Calculated properties

Formula, Space group, Case, Functional, net magnetic moment of the simulation cell (spin only) [μB], Maximum spin magnetic moment on a single atom [μB]
Cr23C6-type Ni23B6, -, "neutral Ni_i, supercell of 29 atoms", DFT (PBE), 0.420, 0.079
ordered Mg0.5Zn0.5O, P3m1, "N_O (next to 3 Mg and 1 Zn), biaxial ε∥ = +0.8% on (0001), 5.56% N", DFT (PBE), 0.999, 0.408